Computed values

crystal & symmetry & system & theory & remark & result \\
\hline
Sc5Al3N8 & P-4 & neutral N vacancy (next to 2 Al and 2 Sc), 32-atom cell & DFT (r2SCAN) & - & avg. 1NN radial relaxation around the defect (+ outward, − inward) 0.018 Å; maximum host-atom displacement Δr$_{max}$ 0.138 Å \\
In$_6$PAs$_5$ & R3 & neutral arsenic antisite on the phosphorus site ($\mathrm{As_{P}}$), 48-atom host supercell & DFT (r2SCAN) & - & avg. 1NN radial relaxation around the defect (+ outward, − inward) 0.063 Å; maximum host-atom displacement Δr$_{max}$ 0.066 Å \\
α-cristobalite GeO$_2$ & - & neutral germanium vacancy ($\mathrm{V_{Ge}}$), 24-atom host supercell & hybrid DFT (HSE06) & - & avg. 1NN radial relaxation around the defect (+ outward, − inward) -0.387 Å; maximum host-atom displacement Δr$_{max}$ 0.704 Å \\
ScGe$_2$TaO$_8$ & I$\bar{4}$m2 & neutral germanium vacancy ($\mathrm{V_{Ge}}$) (site 1 of 2), 24-atom host supercell & DFT (r2SCAN) & - & avg. 1NN radial relaxation around the defect (+ outward, − inward) 0.096 Å; maximum host-atom displacement Δr$_{max}$ 0.115 Å \\
HfNb2WN4 & P-6m2 & neutral W vacancy, 32-atom cell & DFT (r2SCAN) & - & avg. 1NN radial relaxation around the defect (+ outward, − inward) 0.096 Å; maximum host-atom displacement Δr$_{max}$ 0.100 Å \\
Al$_4$PtRh$_3$ & P4/mmm & neutral rhodium antisite on the aluminum site ($\mathrm{Rh_{Al}}$) (next to 8 Rh), 32-atom host supercell & DFT (r2SCAN) & - & avg. 1NN radial relaxation around the defect (+ outward, − inward) 0.060 Å; maximum host-atom displacement Δr$_{max}$ 0.082 Å \\
Sr$_4$SbBr$_5$ & C2/m & neutral bromine vacancy ($\mathrm{V_{Br}}$) (site 3 of 3), 30-atom host supercell & hybrid DFT (HSE06) & - & avg. 1NN radial relaxation around the defect (+ outward, − inward) -0.039 Å; maximum host-atom displacement Δr$_{max}$ 0.076 Å \\
HfNbO4 & P-421m & neutral O vacancy (next to 2 Hf and 1 Nb), 24-atom cell & DFT (r2SCAN) & - & avg. 1NN radial relaxation around the defect (+ outward, − inward) -0.131 Å; maximum host-atom displacement Δr$_{max}$ 0.308 Å \\
LuYO$_3$ & R3c & neutral yttrium antisite on the lutetium site ($\mathrm{Y_{Lu}}$), 30-atom host supercell & hybrid DFT (HSE06) & - & avg. 1NN radial relaxation around the defect (+ outward, − inward) 0.026 Å; maximum host-atom displacement Δr$_{max}$ 0.037 Å \\
Zr$_3$TiC$_2$Sn$_2$ & P3m1 & neutral zirconium vacancy ($\mathrm{V_{Zr}}$) (site 2 of 3), 32-atom host supercell & DFT (r2SCAN) & - & avg. 1NN radial relaxation around the defect (+ outward, − inward) 0.113 Å; maximum host-atom displacement Δr$_{max}$ 0.113 Å \\
NbTaK$_2$O$_6$ & Cm & neutral oxygen vacancy ($\mathrm{V_{O}}$) (site 2 of 4), 30-atom host supercell & DFT (r2SCAN) & - & avg. 1NN radial relaxation around the defect (+ outward, − inward) 0.074 Å; maximum host-atom displacement Δr$_{max}$ 0.143 Å \\
CaLaCuTe3 & Cmcm & neutral Cu-on-Te antisite (6-fold site), 36-atom cell & DFT (r2SCAN) & doubtful: the result may have an error that comes from the set-up or the analysis & avg. 1NN radial relaxation around the defect (+ outward, − inward) -0.155 Å \\